formula, symmetry, theory, result
monoclinic NpSn2Cl8, C2/m, r²SCAN+rVV10, hole mass within layers 2.5 m_e; hole density of states mass 2.1 m_e; effective density of valence states at 300 K 7.5e+19 per cm³; distance to the next valence band of its spin 0.13 eV; distance to the valence top of the other spin 0.31 eV
C6H10Cl2CuN14, P21/c, r²SCAN+rVV10, hole mass within layers 1.1 m_e; hole density of states mass 1.3 m_e; effective density of valence states at 300 K 3.8e+19 per cm³; distance to the next valence band of its spin 0.30 eV; distance to the valence top of the other spin 0.33 eV
monoclinic GdIrI6, C2, r²SCAN+rVV10, hole mass within layers 2.6 m_e; hole density of states mass 2.3 m_e; effective density of valence states at 300 K 9e+19 per cm³; distance to the next valence band of its spin 0.23 eV; distance to the valence top of the other spin 0.03 eV
orthorhombic EuO(NO3), Aem2, r²SCAN+rVV10, hole mass within layers 1.7 m_e; hole density of states mass 2.4 m_e; effective density of valence states at 300 K 9.3e+19 per cm³; distance to the next valence band of its spin 0.10 eV; distance to the valence top of the other spin 0.97 eV
triclinic Mn5O9F, P1, r²SCAN+U+rVV10, hole mass within layers 8.3 m_e; hole density of states mass 5.8 m_e; effective density of valence states at 300 K 3.5e+20 per cm³; distance to the next valence band of its spin 0.84 eV; distance to the valence top of the other spin 1.20 eV
CuCd2Cl6, C2/m, r²SCAN+rVV10, hole mass within layers 1.4 m_e; hole density of states mass 2.4 m_e; effective density of valence states at 300 K 9.4e+19 per cm³; distance to the next valence band of its spin 0.99 eV; distance to the valence top of the other spin 0.42 eV
monoclinic GeV2I6, C2/m, r²SCAN+U+rVV10, hole mass within layers 1.6 m_e; hole density of states mass 2.1 m_e; effective density of valence states at 300 K 7.9e+19 per cm³; distance to the next valence band of its spin 0.40 eV; distance to the valence top of the other spin 0.60 eV
triclinic V3SeI3Br4, P1, r²SCAN+U+rVV10, hole mass within layers 1.1 m_e; hole density of states mass 3.1 m_e; effective density of valence states at 300 K 1.4e+20 per cm³; distance to the next valence band of its spin 0.10 eV; distance to the valence top of the other spin 0.16 eV
monoclinic CuUCl6, C2/m, r²SCAN+rVV10, hole mass within layers 1.5 m_e; hole density of states mass 3.6 m_e; effective density of valence states at 300 K 1.7e+20 per cm³; distance to the next valence band of its spin 0.48 eV; distance to the valence top of the other spin 0.17 eV
LiCe2Br6, C2/m, r²SCAN+rVV10, hole mass within layers 12 m_e; hole density of states mass 14 m_e; effective density of valence states at 300 K 1.3e+21 per cm³; distance to the next valence band of its spin 0.01 eV
monoclinic NaUCl4, C2/m, r²SCAN+rVV10, hole mass within layers 6.8 m_e; hole density of states mass 11 m_e; effective density of valence states at 300 K 8.8e+20 per cm³; distance to the next valence band of its spin 0.00 eV
monoclinic C4H6CuN8, P21/c, r²SCAN+rVV10, hole mass within layers 13 m_e; hole density of states mass 8.3 m_e; effective density of valence states at 300 K 6e+20 per cm³; distance to the next valence band of its spin 0.00 eV; distance to the valence top of the other spin 0.19 eV